First-principles data

Q: What does r2SCAN give for Y4B3C4 (P-1)?
A: The elastic constant (C45) is -15.1 GPa, the elastic constant (C46) is -3.5 GPa and the elastic constant (C56) is 3.3 GPa.